First-principles data

r2SCAN+SOC run on LaCr2P2 [I4/mmm] finished: magnetic moment per atom = 0.7 μB/atom
r²SCAN run on Co2NiAg [P4mm], (110)-oriented surface, 7.3 Å film finished: work function Φ = 4.5 eV